Calculated properties

With HSE06, we obtain for the (101̄0) Cd₃SSeTe surface [#186] (11.3 Å slab) a conduction band minimum below the vacuum level of 4.09 eV.
Calculations on InAu2Bi [Pmmn] with HSE06 yield a DOS near E_F (about ±0.4 eV) of 0.338 states/eV per atom.
With r²SCAN, we obtain for Al substituting for Ni in LaRhNiP2 [Cmme] (1 in 6) a ΔE_sub of 1.58 eV.
With rev-vdW-DF2, we obtain for a neutral Te vacancy in SnPtS3Te [P3m1] (24-atom cell, from the pure elements) a ΔE_f of -0.19 eV.
Calculations on a sheet of Sn2S3Te [C2/m] (2 layers) with LDA yield a conduction band minimum below the vacuum level of 5.57 eV.
Calculations on SrTeO₄ [#15] with SevenNet-0 (machine-learned potential) yield an arithmetic mean of the Voigt and Reuss shear moduli of 35.75 GPa, a polycrystalline Young's modulus (Hill) of 90.59 GPa, a ν (Hill average) of 0.267, a longitudinal wave velocity of the polycrystalline aggregate of 4.666 km s⁻¹, an aggregate shear-wave velocity V_S of 2.631 km s⁻¹ and an elastic Debye temperature θ_D of 353.6 K.
Calculations on the (1 0 0) Sr₃In₂Sn₂ surface [#71] (11.4 Å slab) with r²SCAN yield an electron work function of 3.73 eV.
Calculations on a neutral Au-site vacancy in NiAu₃As₈ [#148] (24-atom host supercell, chemical potentials taken from the elemental phases) with HSE06 (remark: doubtful: it includes the strain energy of another functional's geometry) yield a ΔE_f of 1.39 eV.
Calculations on a neutral V-on-In antisite in NbV4In [F-43m] (24-atom cell) with PBEsol yield a DOS near E_F (about ±0.4 eV) of 1.161 states/eV per atom.
With PBEsol, we obtain for a neutral Si-site vacancy (next to 4 Mo, 1 Nb and 5 Si) in NbWMo₂Si₈ [#139] (24-atom host supercell, chemical potentials taken from the elemental phases) a ΔE_f of 3.36 eV.
With MACE-MPA-0 (machine-learned potential), we obtain for ordered Hf₂.₅Zr₀.₅O [#5] an E_f of -1.44 eV/atom.
Calculations on Ti₄CoBi₂ [#140] with PBEsol yield an average volume per atom of 18.7 Å^3/atom.
With LDA, we obtain for a neutral O interstitial in Ti2Sn [I4/mmm] (27-atom cell, Sn-rich) (remark: doubtful: it includes the strain energy of another functional's geometry) a ΔE_f of -5.44 eV.
Calculations on a neutral As-site vacancy (next to 4 In) in ordered In₀.₆₂₅Ga₀.₃₇₅As [#156] (32-atom host supercell, chemical potentials taken from the elemental phases) with r2SCAN+rVV10 (remark: doubtful: it includes the strain energy of another functional's geometry) yield a ΔE_f of 2.58 eV.
With PET-OMAD-S (machine-learned potential), we obtain for a neutral In-site vacancy (6-fold site) in CsIn₃ [#22] (24-atom supercell, In-rich conditions) (remark: doubtful: a label or description may not fit the structure that was computed) a ΔE_f of 0.65 eV.
With r²SCAN, we obtain for the (110) surface of W3Cr2 [P4/mmm] (4.3 Å film) a surface formation energy of 3.33 J/m².
Calculations on an Al dopant on a Fe site (15-fold site) in Fe₅Si₃ [#193] (substitution level 1/20) with LDA yield a DOS near E_F (about ±0.4 eV) of 0.969 states/eV per atom, a spin polarization P close to the Fermi level of -26.48 % and a largest single-site spin moment (m_max) of 1.614 μ_B.
Calculations on MnFeGe [#59] with PBEsol yield a calculated bandgap of 0.00 eV.
With HSE06, we obtain for a Bi dopant on a Sr site in SrSiO₃ [#221] (substitution level 1/8) (remark: doubtful) a total magnetic moment per cell of 0.000 μ_B and a largest single-site spin moment (m_max) of 0.000 μ_B.
Calculations on HfSc2Pt2Ag3 [Amm2] with r²SCAN yield a bulk modulus B_0 of 116 GPa.
Calculations on an In dopant on a Zn site in Ba₃Zn₂P₄ [#12] (substitution level 1/8) with r²SCAN yield a lattice parameter a of 16.54 angstrom, a b lattice parameter of 4.401 angstrom, a c of 7.076 angstrom, an average distance from the dopant site to its 4 nearest neighbors of 2.628 angstrom and a relative change in volume per atom of 1.066 %.
With r²SCAN, we obtain for a neutral N-site vacancy (1-fold site) in PbN₂S₂ [#19] (40-atom host supercell, chemical potentials taken from the elemental phases) (remark: doubtful: it includes the strain energy of another functional's geometry) a ΔE_f of 0.06 eV.
With PBEsol, we obtain for the (11-20) surface of La2ZnCrO6 [R-3] (5.5 Å film) a conduction band minimum below the vacuum level of 3.46 eV.
With r2SCAN+D3(BJ), we obtain for NbSn2Se3S3 [Cm] a DOS near E_F (about ±0.4 eV) of 0.242 states/eV per atom and a ΔE_mix vs. C2/m NbSn₂S₆ and C2/m NbSn₂Se₆ of -7.155 meV/atom.